Computed values

| formula | space group | theory | result |
|---|---|---|---|
| tetragonal intermetallic Y₄CoAg₃ | P4/mmm, tetragonal | r2SCAN | nearest neighbours (Y–Co) 2.99 Å; nearest neighbours (Y–Ag) 3.12 Å |
| tetragonal intermetallic BaCu₂Al₂ | I4/mmm, tetragonal | r2SCAN | nearest neighbours (Cu–Al) 2.48 Å; nearest neighbours (Ba–Cu) 3.46 Å |
| DyPd2In | Fm-3m | r2SCAN | nearest neighbours (Dy–Pd) 2.92 Å; nearest neighbours (Pd–In) 2.92 Å |
| C24H48N2O2 | P-1 | r2SCAN+rVV10 | nearest neighbours (H–N) 1.02 Å; nearest neighbours (H–O) 1.02 Å; nearest neighbours (C–H) 1.09 Å |
| tetragonal intermetallic SrPd₂Zn₄ | P4₂/mnm, tetragonal | r2SCAN | nearest neighbours (Pd–Zn) 2.59 Å; nearest neighbours (Sr–Pd) 3.00 Å |
| Sr3Cu2Cd2P4 | P-3m1 | r2SCAN | nearest neighbours (Cu–P) 2.44 Å; nearest neighbours (Cd–P) 2.58 Å; nearest neighbours (Sr–P) 3.08 Å |
| hexagonal calcium magnesium silicide | P6̄2m, hexagonal | r2SCAN | nearest neighbours (Mg–Si) 2.77 Å; nearest neighbours (Ca–Si) 3.08 Å |
| tetragonal SrCoIrSi₂ (strontium cobalt iridium silicide) | I4̄m2, tetragonal | r2SCAN | nearest neighbours (Co–Si) 2.33 Å; nearest neighbours (Ir–Si) 2.33 Å; nearest neighbours (Sr–Si) 3.21 Å |